Simulation summary

Within DFT-HSE06, a neutral In vacancy (next to 2 As and 2 P) in In5P2As2Sb [Cm] (30-atom cell, μ_i = μ_i(pure element)) (remark: doubtful: it includes the strain energy of another functional's geometry) is found to have a formation enthalpy of 4.6 eV.

Ni substituting for Pd (12-fold site) in MnPd5Ga [P4/mmm] (1 in 20) was studied in DFT-PBEsol, where its substitution energy equals 0.5 eV.

Within r2SCAN+rVV10, Cs2KCrBr6 [Fm-3m] (remark: doubtful: it includes the strain energy of another functional's geometry) is found to have an E_form of -1.9 eV atom⁻¹.

A (11-20) slab of In2Al2BAs5 [R3m] (film thickness 8.0 Å) was studied in DFT-HSE06, where its calculated VBM–CBM gap equals 1.6 eV.

Within HSE12s, a (100) slab of CaMgAuAl [C2/m] (film thickness 10.3 Å) is found to have an E_vac − E_F of 2.5 eV.

Within DFT-PBEsol, a (010) slab of HfNb2MoC4 [C2/m] (film thickness 4.7 Å) is found to have a D(E) averaged from about 0.2 eV below to about 0.2 eV above E_F of 0.602 states/eV per atom.

Within SevenNet-l3i5 (machine-learned potential), a neutral S vacancy in Cs2Pt3S4 [Fmmm] (36-atom cell, μ_i = μ_i(pure element)) is found to have a formation enthalpy of 2.0 eV.

In substituting for Pb in RbPb2Br5 [Fmmm] (1 in 8) was studied in DFT (LDA), where its net spin magnetization integrated over the cell equals 0.997 μ_B and its maximum site-projected spin moment equals 0.404 μ_B.

Within rMS-RPBEl, a (010) slab of Lu2Pt [Pnma] (film thickness 9.2 Å) is found to have a D(E) averaged from about 0.4 eV below to about 0.4 eV above E_F of 0.879 states/eV per atom.

A (11-20) slab of La3ZnN [R-3c] (film thickness 14.1 Å) was studied in SCAN+rVV10 (remark: doubtful: it includes the strain energy of another functional's geometry), where its specific surface energy equals 1.1 J/m².

Within DFT-PBEsol, a neutral Sb vacancy (6-fold site) in a sheet of ScBiSb2Se6 (20-atom cell, μ_i = μ_i(pure element)) is found to have a formation enthalpy of 2.6 eV.

A (101) slab of MoCuAl4 [P4/mmm] (film thickness 10.1 Å) was studied in DFT-PBEsol, where its specific surface energy equals 1.5 J/m².